{"formula": "F1 O1 V1", "sg": "P41212", "case": "(001) slab, 12.1 Å thick film", "xc": "r2SCAN+D3(BJ)", "specific surface energy [J/m2]": 1.7}